DFT results

Q: What does PBEsol give for triclinic BiTl2FeO6 (space group No. 1) (UUD spin structure) (remark: doubtful)?
A: The calculated band gap is 0.2 eV.